Calculated properties

With HLE16, we obtain for FrRbAg2Te2 (space group P-3m1) a mh* (harmonic average over directions) of 0.342 m0.